DFT results

formula & symmetry & system & theory & result \\
\hline
monoclinic RhSnTe & No. 14 & (110) slab, 8.8 Å film & HSE06 & calculated band gap 0.3 eV \\
tetragonal As2Rh2Sr & No. 139 & (100) slab, 4.0 Å film & PBEsol & DOS within ~0.2 eV of E_F 1.048 states/eV per atom \\